GaAl<sub>4</sub>N<sub>5</sub> (I-4, no. 82), (100) slab, slab thickness = 7.0 Å / DFT (r2SCAN) / computed band-gap energy: 0.80 eV
TaNb<sub>7</sub>N<sub>4</sub> (P3m1, no. 156), B<sub>N</sub> defect (site 2 of 4), substitution level 1/16 / DFT (r2SCAN) / a: 3.125 Å / unit-cell parameter c: 19.46 Å / average distance from the dopant site to its 6 nearest neighbors: 2.202 Å / change in average atomic volume: 0.466 %